First-principles data

formula & space group & case & theory & result & experiment \\
\hline
ReMn5H3 & #157 & - & PBE & net magnetization 0.01 μ_B/atom & - \\
VWO5 & #85 & - & r2SCAN+U & net magnetization 0.00 μ_B/atom & - \\
BaGaGeH & #156 & - & r2SCAN & net magnetization 0.00 μ_B/atom & - \\
LuSc2Pt4In & R3m & - & r2SCAN & net magnetization 0.00 μ_B/atom & - \\
iron disilicide & #12 & - & r2SCAN & elastic shear modulus 107 GPa; E 266 GPa & FeSi2 (Cmce): Young's modulus = 205 GPa \\
GeV5O12 & Cmmm & - & r2SCAN & theoretical density 4.94 g/cm3; decomposition energy (negative if stable) 28 meV/atom; crystal binding energy relative to isolated atoms 5.88 eV/atom & - \\
NiZr2S4 & C2/m & no spin & r2SCAN+rVV10 & theoretical density 4.53 g/cm3; crystal binding energy relative to isolated atoms 5.73 eV/atom & - \\
CuZn2GaSe4 & #31 & - & r2SCANh & calculated E_g (direct) 1.83 eV; theoretical density 5.41 g/cm3; decomposition energy (negative if stable) 7 meV/atom & - \\